Simulation summary

CrAu7Bi in C2/m | r2SCAN meta-GGA | atomic volume: 19.4 A^3/atom
Sr2PtPI in R3m | r2SCAN+rVV10 | atomic volume: 27.9 A^3/atom
Ba2Zn3Se5 in Cmcm | r2SCAN meta-GGA | atomic volume: 28.9 A^3/atom
CuInXeBr4 in P3 | r2SCAN+rVV10 | atomic volume: 31.1 A^3/atom
NbNi₂As₃ in Pnma, no. 62 | r2SCAN+rVV10 | atomic volume: 15.1 A^3/atom
CuCr5S8 in I-4m2 | r2SCAN meta-GGA | atomic volume: 17.6 A^3/atom
ScMn₃P₃ in P3̄1m, no. 162 | r2SCAN+rVV10 | atomic volume: 18.1 A^3/atom
VSe₅ in Cmcm, no. 63 | r2SCAN+rVV10 | atomic volume: 23.9 A^3/atom
InNbWN₄ in Cm, no. 8 | r2SCAN meta-GGA | atomic volume: 12.5 A^3/atom
KSbTeSe in Pbcm | vdW-DF-cx | atomic volume: 32.3 A^3/atom
TiNb₄S₈ in R3m, no. 160 | r2SCAN meta-GGA | atomic volume: 18.0 A^3/atom
CoGa₂VTe₆ in P3m1, no. 156 | HSE06+D3 | atomic volume: 27.0 A^3/atom